## NbS4 (C2/c)
r²SCAN+rVV10 results
elastic constant (C44): 8.8 GPa
elastic constant (C55): 28.4 GPa
elastic constant (C66): 7.7 GPa
elastic constant (C15): 40.6 GPa
elastic constant (C25): -0.2 GPa
elastic constant (C35): 11.4 GPa

## Tl2Ra3O5Cl2 (I4/mmm, No. 139)
DFT-r2SCAN results
elastic constant (C11): 111 GPa
elastic constant (C12): 76.3 GPa
elastic constant (C13): 37.1 GPa
elastic constant (C33): 82.4 GPa
elastic constant (C44): 21.4 GPa
elastic constant (C66): 47.2 GPa

## TiSbTe (Immm, No. 71)
DFT-r2SCAN results
elastic constant (C44): 45.4 GPa
elastic constant (C55): 81.4 GPa
elastic constant (C66): 43.1 GPa

## Tl2(IO3)3 (P-1, No. 2)
DFT-r2SCAN results
elastic constant (C44): 14.4 GPa
elastic constant (C55): 16.9 GPa
elastic constant (C66): 15.7 GPa
elastic constant (C14): 0.1 GPa
elastic constant (C15): 0.5 GPa
elastic constant (C16): 1.9 GPa